DFT results

electron-induced heterolysis Pt(PF3)2 → Pt(PF3)⁺ + PF3⁻ in the gas phase by B2GP-PLYP-D3(BJ)//ωB97X-D3(BJ) (remark: not checked against measurements) → thermochemical threshold energy at 0 K 11.17 eV
single F-for-Mo substitution 4.6 Å deep in the Mo/Si-terminated (110) slab of tetragonal MoSi2, F displaced from the lattice site after relaxation by BEEF-vdW on rescaled rev-vdW-DF2 geometries (remark: the same calculation in rev-vdW-DF2 missed its lab check on pure metals) → substitution energy (F taken from gaseous HF minus ½ H2, Mo returned to solid Mo) 4.72 eV
amorphous In-Zn oxide (In:Zn = 1:1), Zn atom (bonded to 4 O at 1.91 to 2.10 Å), defect-free, quenched sample 2 by r²SCAN with semicore states (remark: such values missed their lab check; a learned potential made the glass) → quadrupole coupling C_Q of ⁶⁷Zn -22.9 MHz
the second transition state in the aqueous oxidation of the Si-H bond of SiF3-H by HO2⁻, 3 further explicit waters, etchant at 1 mol/L, multistep oxidation; at this point: H-O forms, Si-H breaks and O-O breaks by ωB97M-V/SMD//B3LYP-D4 (remark: probably too high, as this functional overestimates saddles with a long O-O bond) → Si-H Wiberg bond order (bond to the leaving group) 0.46, intrinsic atomic orbital charge on the central Si 1.90 e, intrinsic atomic orbital charge on the leaving H -0.12 e
fragmentation of gaseous VO(OH) into VO and OH⁻ upon electron capture by ωB97M-V//ωB97X-D3(BJ) (remark: not checked against measurements) → thermochemical threshold energy at 0 K 2.86 eV
amorphous SiO2 (4.1 OH/nm²), etch step (*O)2Si(OH)2 + HF(g) → (*O)2SiF(OH) + H2O(g) (HF replacing OH), 1.45 nm² cell, Si site starting with 1.60, 1.63, 1.64 and 1.64 Å bonds to O by ωB97M-V//r²SCAN+rVV10 with a CCSD(T) cluster correction (remark: r2SCAN+rVV10 missed its lab check on barriers; one patch of a glass that a learned potential made; one site of one small amorphous model; the surface is metastable, as it has a lower form) → activation barrier (from the adsorbed state) 1.01 eV, transition-state energy (relative to the separated reactants) 0.49 eV, reverse barrier (from the adsorbed products) 0.86 eV
gaseous CoOCl⁻, anion of: chlorooxocobalt by ωB97M-V//ωB97X-D3(BJ) → ground-state spin multiplicity 4
gas-phase dissociative electron attachment e⁻ + SiH2F(NsBu2) → SiHF(NsBu2)⁻ + H by r²SCAN-D4//ωB97X-D3(BJ) (remark: not checked against measurements) → thermochemical threshold energy at 0 K 2.54 eV
TiCp2Cl2 adsorbed on hydroxylated α-Al2O3(0001), with 15.3 bridging OH per nm², 0.73 intact molecules per nm² by r²SCAN+rVV10 (remark: not checked against measurements) → adsorption energy (negative if bound) -1.01 eV
unpassivated, adsorbate-free p(2x2) Si(100) with asymmetric surface dimers, reaction PH2(tBu) → PH(tBu)* + H* (PH2(tBu) = (tert-butyl)phosphine), 1.18 nm² surface unit cell by r²SCAN+rVV10 (remark: this method missed its lab check on barriers; a lower path may exist) → activation barrier (from the adsorbed state) 0.53 eV, transition-state energy (relative to the separated reactants) -1.27 eV
single xenon atom on a suspended graphene membrane with one six-membered ring removed and the 6 pore-rim atoms replaced by oxygen by HSE06-D3(BJ) on r²SCAN+rVV10 geometries (remark: r2SCAN+rVV10 missed its lab check on the few such cases measured) → adsorption energy (in its physisorption well, negative if bound) -0.209 eV
reaction TaH3(Cp)* → TaH2(Cp)* + H* on N-terminated ε-TaN(10-11) by RPBE//rev-vdW-DF2 → activation barrier from the adsorbed reactant 0.57 eV
TiSi2 [Fddd], Ta on Si's site by PBEsol on r²SCAN geometries (remark: not checked against measurements) → solution energy (against bulk Ta and bulk Si) 1.78 eV
monoclinic hafnium oxide [P2_1/c, #14], V_Hf, total magnetization (μB): 1 for q = -1, 0 for q = -2, metastable minimum for q = -2 by DD-r²SCAN (remark: one charge is never the lowest (negative U)) → mass-weighted displacement ΔQ between the charge states (-1/-2) 5.69 amu^½ Å, largest displacement of an atom between the charge states (-1/-2) 0.89 Å
gas-phase dissociation HfEt(NMe2)2⁺ (rearranged) → HfEt(NMe2) + NMe2⁺ by ωB97M-V//ωB97X-D3(BJ) (remark: not checked against measurements; the spin-orbit correction may lower a closed shell slightly too much; a ground state's spin is unsure; the ion is taken intact, though it has a lower isomer) → dissociation energy at 0 K 7.32 eV
gas-phase reaction between AlF3 and SiH2 yielding the insertion product Al(SiH2F)F2 by ωB97M-V//ωB97X-D3(BJ) → Eckart tunneling factor at the highest transition state (100 °C) 1, Eckart tunneling factor at the highest transition state (200 °C) 1, Eckart tunneling factor at the highest transition state (300 °C) 1, Eckart tunneling factor at the highest transition state (400 °C) 1
bulk ZnO [P63mc], etch reaction ZnO(s) + 2 HCl(g) + CO(g) → ZnCl2(CO)(g) + H2O(g) by RPBE//r²SCAN+rVV10 (remark: only r2SCAN+rVV10 has a lab check's verdict) → overall reaction energy per atom removed -0.86 eV
Zn/Hf co-doped rocksalt AlN with 25% Zn and 25% Hf on the cation sites, relaxed lattice parameters and positions (zero stress), one Al24Zn12Hf12N48 SQS, no configurational averaging by HSE06 on r²SCAN+rVV10 geometries (remark: this method missed its lab check) → calculated band gap (counting any defect levels) 2.7 eV
ZnTe [F-43m], interstitial Ni by r²SCAN+rVV10 with HSE06 band edges (remark: a lower state may be missing) → zero phonon line (electron capture at charge +1) 1.61 eV, relaxation energy (electron capture at charge +1) 0.18 eV, mean phonon energy (electron capture at charge +1) 19 meV, lower bound on the Huang Rhys factor (electron capture at charge +1) 9.2, classical barrier to nonradiative capture (electron capture at charge +1) 2.92 eV, emission width at 300 K (electron capture at charge +1) 0.23 eV
Ir(100) with one Ir atom 3.8 Å below the surface replaced by Ga by RPBE on rescaled rev-vdW-DF2 geometries (remark: the same calculation in rev-vdW-DF2 missed its lab check on pure metals; the real surface reconstructs, unlike this one) → substitution energy (Ga taken from gaseous GaH3 minus 3/2 H2, Ir returned to solid Ir) -1.39 eV
bare (110) face of tungsten, reaction WCl5 → WCl4* + Cl* at a full inhibitor layer of acetylacetone (enol) (bound by Hacac → C5H7O2* + ½ H2; 2.7 per nm²), 1.48 nm² surface unit cell by r²SCAN+rVV10 → Bader charge of the reacting Cl atom at the transition state -0.60 e
CHOH adsorbed on Co(0001) by rev-vdW-DF2 (remark: this method missed its lab check; some starts fell apart, so it may be short-lived) → formation energy (against CH4(g), H2O(g) and H2(g)) 1.47 eV
zinc-blende AlAs [F-43m], Ta on Al's site, with the pure elements as reservoirs by r²SCAN with HSE06 band edges (remark: not checked against measurements) → formation energy with Fermi level in mid gap 2.75 eV, most stable charge with Fermi level in mid gap 1 e
gas-phase dissociative electron attachment e⁻ + TaCl(OMe) → TaCl⁻ + OCH3 by PBE0-D3(BJ)//ωB97X-D3(BJ) (remark: not checked against measurements; a ground state's spin is unsure) → thermochemical threshold energy at 0 K 4.13 eV